Calculated properties

crystal; space group; case; theory; remark; isotropic ⁸⁹Y hyperfine coupling a [MHz]; axial ⁸⁹Y hyperfine coupling b (A∥ = a + 2b) [MHz]
α-alumina; R-3c, rhombohedral; (La_Al + Y_Al) complex, charge +1, spin 1/2, about C1 symmetry, nucleus: Y with 10 O at 2.02 to 3.06 Å, part of the defect, 2.51 Å from the atom with the most spin; r2SCAN on HSE06 geometries; the isotropic part lacks core polarization; 5.75; -0.45
monoclinic zirconia; -; (Ta_Zr + Y_Zr) complex, charge -1, spin 1/2, about C1 symmetry, nucleus: Y with 7 O at 2.18 to 2.37 Å, part of the defect, 3.34 Å from the atom with the most spin; HSE06; "hardly checked against measurements for such a metal; the isotropic part lacks core polarization"; -1.18; -0.16